DFT results

platinum aluminum germanide Pt4Al5Ge (Cmmm, #65), on the lattice of Ru4Al5Ge
functional: r2SCAN
⟨dNN⟩: 2.516 angstrom
average distance from the Pt site to its 14 nearest neighbors: 2.789 angstrom

Ir-Ru compound IrRu (P-3m1, #164)
functional: PBEsol
mean atomic volume: 14 Å³ per atom

cobalt lithium silicide Co2LiSi (Fm-3m, #225)
functional: LDA
c44: 148.0 GPa
isotropic Poisson ratio (VRH): 0.234
longitudinal acoustic velocity (polycrystalline average): 7.604 km s⁻¹
polycrystalline transverse sound velocity: 4.479 km s⁻¹
elastic-constant Debye temperature TD: 696.8 K

V-Cr-Rh compound V2CrRh5 (Cm, #8)
functional: PET-OMat-S (machine-learned potential)
bulk modulus B: 204 GPa